| Formula | Space group | System | Theory | Remark | Result |
|---|---|---|---|---|---|
| NbRuCo | - | slab model of the (11-20) surface, ~8 Å thick, outermost Co replaced by Cu | DFT-r2SCAN | - | density of electronic states g(E) within roughly 0.2 eV on either side of the Fermi level 0.811 states/eV per atom |
| MoNi<sub>5</sub> | P-62m | - | DFT (LDA) | - | density of electronic states g(E) within roughly 0.2 eV on either side of the Fermi level 1.148 states/eV per atom |
| PdNi<sub>2</sub>B(001) | Cmcm | film thickness 13.3 Å | EV93 | - | density of electronic states g(E) within roughly 0.2 eV on either side of the Fermi level 0.643 states/eV per atom |
| Hf<sub>3</sub>Se<sub>2</sub> | I4/mmm | - | HSE03 | - | density of electronic states g(E) within roughly 0.2 eV on either side of the Fermi level 0.266 states/eV per atom |
| RhCo<sub>4</sub> | I4/mmm | - | DFT-PBEsol | - | density of electronic states g(E) within roughly 0.2 eV on either side of the Fermi level 1.327 states/eV per atom; electron spin polarization in an energy window around E<sub>F</sub> -39.15 %; highest spin moment of any atom 1.706 μB |
| TiMo<sub>8</sub> | C2/m | - | r2SCAN+SOC | - | density of electronic states g(E) within roughly 0.2 eV on either side of the Fermi level 0.524 states/eV per atom |
| Ta<sub>5</sub>Mo<sub>4</sub>(101) | I4/mmm | film thickness 12.1 Å | HSE12 | - | density of electronic states g(E) within roughly 0.2 eV on either side of the Fermi level 0.557 states/eV per atom |
| Ag2Cu7 | R-3 | (11-20) surface, 6.8 Å film | DFT (LDA) | - | density of electronic states g(E) within roughly 0.2 eV on either side of the Fermi level 0.359 states/eV per atom |
| ZrRhAg<sub>2</sub>(100) | I4/mmm | film thickness 3.8 Å | DFT-HSE06 | - | density of electronic states g(E) within roughly 0.2 eV on either side of the Fermi level 0.505 states/eV per atom |
| VW(001) | P4/nmm | film thickness 12.2 Å | DFT-HSE06 | - | density of electronic states g(E) within roughly 0.2 eV on either side of the Fermi level 0.961 states/eV per atom |
| Ta<sub>4</sub>Mo | - | slab model of the (001) surface, slab thickness ca. 8 Å, Miller indices {100} in the underlying cubic lattice, Nb substitution at the outermost Ta positions | DFT-HSE06 | - | density of electronic states g(E) within roughly 0.2 eV on either side of the Fermi level 0.905 states/eV per atom |
| Rh<sub>3</sub>NiGa<sub>2</sub> | P4/mmm | - | DFT-PBEsol | - | density of electronic states g(E) within roughly 0.2 eV on either side of the Fermi level 0.771 states/eV per atom; electron spin polarization in an energy window around E<sub>F</sub> -53.41 %; shear modulus (VRH average) 78.16 GPa; Hill Young's modulus E<sub>H</sub> 210.0 GPa; stiffness matrix element C11 279.1 GPa; stiffness matrix element C12 199.9 GPa |
| Ta<sub>4</sub>Mo<sub>5</sub>(110) | I4/mmm | film thickness 6.8 Å | rev-vdW-DF2 | - | density of electronic states g(E) within roughly 0.2 eV on either side of the Fermi level 1.031 states/eV per atom |
| VIrGa(10-10) | P-62m | film thickness 6.2 Å | r2SCAN+rVV10 | doubtful: the cells may be in different spin or electronic states, so their differences needn't come from the stated change | density of electronic states g(E) within roughly 0.2 eV on either side of the Fermi level 0.630 states/eV per atom |
| YCu<sub>4</sub>Zn<sub>2</sub>(100) | I4/mmm | film thickness 9.5 Å | HISS | doubtful | density of electronic states g(E) within roughly 0.2 eV on either side of the Fermi level 0.286 states/eV per atom |
| Ti<sub>6</sub>CSb<sub>2</sub>(101) | Fm-3m | film thickness 14.3 Å | HISS | - | density of electronic states g(E) within roughly 0.2 eV on either side of the Fermi level 0.482 states/eV per atom |